DFT results

| compound | space group | system | theory | defect formation energy [eV] |
|---|---|---|---|---|
| rock-salt strontium telluride | Fm-3m | neutral Te vacancy, tellurium chemical potential at its upper limit | r²SCAN+rVV10 | 4.71 |
| Zn4V2O9 | P21 | neutral Zn vacancy, 2a site (0.28, 0.7, 0.39), Zn-rich conditions | r²SCAN | 5.62 |
| ordered Hf0.75Ti0.25O2 | I-42m | neutral O vacancy, 8i site at (0.22, 0.22, 0.41), O-rich conditions | r²SCAN | 6.00 |
| Zr4PSe5 | C2/m | neutral Se vacancy, 4i site at (0.33, 0, 0.67), Se-rich conditions | r²SCAN | 3.10 |
| AgMg2AlTe4 | I-42m | neutral Ag vacancy, silver chemical potential at its upper limit | r²SCAN+rVV10 | 1.13 |
| Sc12Fe6Sn | Im-3 | neutral Sc vacancy, scandium chemical potential at its upper limit | r²SCAN | 0.64 |
| InGa2As3 | Cc | neutral In vacancy, indium chemical potential at its upper limit | r²SCAN+rVV10 | 3.59 |
| Ba3B6O11F2 | P21 | neutral Ba vacancy, 2a site (0.44, 0.15, 0.96), Ba-rich conditions | r²SCAN | 10.92 |